| crystal | space group | method | result |
|---|---|---|---|
| Ti2VC2 | C2/m | PBEsol+DMFT | largest lasting moment of a d shell in the paramagnet 0.289 μB; largest instantaneous moment of a d shell 1.810 μB; mass enhancement of the quasiparticles 1.245 |
| Fe2Ni3Pt3 | I4_122 | PBEsol+DMFT | largest lasting moment of a d shell in the paramagnet 2.710 μB; largest instantaneous moment of a d shell 2.896 μB |
| Al2MnTi | P4/mmm | PBEsol+DMFT | largest lasting moment of a d shell in the paramagnet 2.363 μB; largest instantaneous moment of a d shell 2.821 μB |
| Co3Cu4Ni | Fmm2 | PBEsol+DMFT | largest lasting moment of a d shell in the paramagnet 1.237 μB; largest instantaneous moment of a d shell 1.703 μB; mass enhancement of the quasiparticles 3.260 |